[r2SCAN molecular dynamics] initially bare Mo(110), then modified (added F: 1.2 per nm²), recoil ejection of F from the surface, kick along the outward normal to the F atom, which has 3 F-Mo bonds to the surface and is outermost, 0.84 nm² cell at 0 K, one trajectory after a recoil of 5.442 eV (remark: the fragment may still share charge with the slab where its flight was stopped): restoring force on F at 7.44 fs = 2.42 eV/Å, restoring force on F at 15.84 fs = 2.32 eV/Å, restoring force on F at 24.03 fs = 1.79 eV/Å, restoring force on F at 35.73 fs = 1.10 eV/Å, restoring force on F at 49.63 fs = 0.40 eV/Å, restoring force on F at 62.33 fs = 0.25 eV/Å
[r2SCAN molecular dynamics] Si(111), with one Cl on each top Si atom, then modified (Cl replaced by F: 2.6 per nm²), recoil ejection of F from the surface, kick along the outward normal to the F atom, which has 1 F-Si bond to the surface and lies 0.45 Å below the highest atom, 1.15 nm² cell at 0 K, one trajectory after a recoil of 6.708 eV: restoring force on F at 6.86 fs = 4.15 eV/Å, restoring force on F at 15.3 fs = 3.05 eV/Å, restoring force on F at 24.26 fs = 2.21 eV/Å, restoring force on F at 38.11 fs = 0.98 eV/Å, restoring force on F at 55.44 fs = 0.30 eV/Å